First-principles data

Crystal & Space group & Functional & Result \\
\hline
triclinic TlC$_{4}$O$_{2}$F$_{2}$ & P-1 & r²SCAN & number of electrons in occupied 2p states per O atom 4.7; mean energy of the filled oxygen 2p states measured from the valence band edge -2.87 eV; number of electrons in occupied 2p states per F atom 5.2; mean energy of the filled fluorine 2p states measured from the valence band edge -5.97 eV \\
tetragonal Sr$_{5}$Ge$_{3}$F & I4/mcm & r²SCAN & number of electrons in occupied 4s states per Ge atom 1.7; occupied Ge 4s band center relative to the Fermi level -7.35 eV; number of electrons in occupied 4p states per Ge atom 4.0; occupied Ge 4p band center relative to the Fermi level -1.11 eV; number of electrons in occupied 2p states per F atom 5.8; occupied F 2p band center relative to the Fermi level -6.97 eV \\
tetragonal Sc$_{3}$MnZn$_{2}$ & P4/mmm & r²SCAN & number of electrons in occupied 3d states per Sc atom 2.1; occupied Sc 3d band center relative to the Fermi level -1.48 eV; number of electrons in occupied 3d states per Mn atom 5.6; occupied Mn 3d band center relative to the Fermi level -3.01 eV; number of electrons in occupied 3d states per Zn atom 9.9; occupied Zn 3d band center relative to the Fermi level -7.20 eV \\
Pd5CuGe & C2/c & r²SCAN & number of electrons in occupied 4d states per Pd atom 9.4; occupied Pd 4d band center relative to the Fermi level -2.73 eV; number of electrons in occupied 3d states per Cu atom 9.8; occupied Cu 3d band center relative to the Fermi level -2.33 eV; number of electrons in occupied 4s states per Ge atom 1.3; occupied Ge 4s band center relative to the Fermi level -9.75 eV \\
orthorhombic CaGdGa$_{3}$O$_{7}$ & Cmm2 & r²SCAN & number of electrons in occupied 4p states per Ga atom 0.8; mean energy of the filled gallium 4p states measured from the valence band edge -2.91 eV; number of electrons in occupied 2p states per O atom 5.0; mean energy of the filled oxygen 2p states measured from the valence band edge -1.74 eV \\
tetragonal Ca$_{2}$Pd$_{3}$PtSb$_{4}$ & P-4m2 & r²SCAN & number of electrons in occupied 5p states per Sb atom 3.7; occupied Sb 5p band center relative to the Fermi level -3.61 eV \\
Al2In2RhSr & Pmma & r²SCAN & number of electrons in occupied 4d states per Rh atom 8.5; occupied Rh 4d band center relative to the Fermi level -2.91 eV; number of electrons in occupied 5s states per In atom 1.2; occupied In 5s band center relative to the Fermi level -5.53 eV; number of electrons in occupied 5p states per In atom 2.3; occupied In 5p band center relative to the Fermi level -2.48 eV \\
triclinic C$_{2}$H$_{14}$F$_{4}$O$_{5}$SZr & P-1 & r²SCAN+rVV10 & number of electrons in occupied 4d states per Zr atom 1.6; mean energy of the filled zirconium 4d states measured from the valence band edge -4.34 eV; number of electrons in occupied 1s states per H atom 0.5; mean energy of the filled hydrogen 1s states measured from the valence band edge -5.71 eV; number of electrons in occupied 2p states per C atom 3.4; mean energy of the filled carbon 2p states measured from the valence band edge -4.45 eV \\
orthorhombic WCoB & Pnma & r²SCAN & number of electrons in occupied 5d states per W atom 4.9; occupied W 5d band center relative to the Fermi level -3.82 eV; number of electrons in occupied 3d states per Co atom 7.8; occupied Co 3d band center relative to the Fermi level -2.45 eV; number of electrons in occupied 2p states per B atom 2.7; occupied B 2p band center relative to the Fermi level -4.67 eV \\
monoclinic Zr$_{8}$O$_{2}$N$_{3}$ & C2/m & r²SCAN & number of electrons in occupied 4d states per Zr atom 2.7; occupied Zr 4d band center relative to the Fermi level -2.42 eV; number of electrons in occupied 2p states per O atom 4.8; occupied O 2p band center relative to the Fermi level -6.97 eV; number of electrons in occupied 2p states per N atom 4.1; occupied N 2p band center relative to the Fermi level -4.99 eV \\
LiSc2SnO & P4/mmm & r²SCAN & number of electrons in occupied 3d states per Sc atom 1.8; occupied Sc 3d band center relative to the Fermi level -2.85 eV; number of electrons in occupied 5s states per Sn atom 1.4; occupied Sn 5s band center relative to the Fermi level -8.34 eV; number of electrons in occupied 5p states per Sn atom 3.6; occupied Sn 5p band center relative to the Fermi level -2.80 eV \\
W2MoTe2Se4 & P3m1 & r²SCAN+rVV10 & number of electrons in occupied 5p states per Te atom 4.1; mean energy of the filled tellurium 5p states measured from the valence band edge -3.32 eV; number of electrons in occupied 4p states per Se atom 4.2; mean energy of the filled selenium 4p states measured from the valence band edge -3.90 eV \\
tetragonal La$_{2}$YAg$_{2}$ & P4/mbm & r²SCAN & number of electrons in occupied 5d states per La atom 2.4; occupied La 5d band center relative to the Fermi level -1.42 eV; number of electrons in occupied 4f states per La atom 0.1; occupied La 4f band center relative to the Fermi level -1.35 eV; number of electrons in occupied 4d states per Y atom 1.8; occupied Y 4d band center relative to the Fermi level -0.98 eV \\
rhombohedral ZnGa$_{12}$Al$_{6}$ & R-3 & r²SCAN & number of electrons in occupied 3d states per Zn atom 9.9; occupied Zn 3d band center relative to the Fermi level -8.08 eV; number of electrons in occupied 4s states per Ga atom 1.2; occupied Ga 4s band center relative to the Fermi level -5.59 eV; number of electrons in occupied 4p states per Ga atom 1.9; occupied Ga 4p band center relative to the Fermi level -4.19 eV \\
monoclinic Ga$_{2}$VCl$_{8}$ & C2/c & r²SCAN+U+rVV10 & number of electrons in occupied 4s states per Ga atom 0.9; mean energy of the filled gallium 4s states measured from the valence band edge -9.30 eV; number of electrons in occupied 4p states per Ga atom 1.5; number of electrons in occupied 3d states per V atom 3.6; mean energy of the filled vanadium 3d states measured from the valence band edge -0.79 eV; number of electrons in occupied 3p states per Cl atom 5.4 \\
orthorhombic ordered ScIn$_{0.5}$Al$_{0.5}$ & Pmmm & r²SCAN & number of electrons in occupied 3p states per Al atom 2.4; occupied Al 3p band center relative to the Fermi level -2.49 eV \\